Simulation summary

When a (0001)-oriented surface of Ni6Ga8Al in R-3 (9.7 Å film) is calculated with HISS (remark: doubtful: it includes the strain energy of another functional's geometry), the surface energy σ is 1.72 J/m2.
When neutral O(i) in Mg6CrS8 in Fm-3m (30-atom cell) is calculated with DFT (r2SCAN), the density of states within about 0.4 eV of the Fermi energy is 0.391 states/eV per atom, the spin polarization around the Fermi energy is 47.77 %, the net spin magnetization integrated over the cell is 4.113 Bohr magnetons and the highest spin magnetic moment among all atomic sites is 2.754 Bohr magnetons.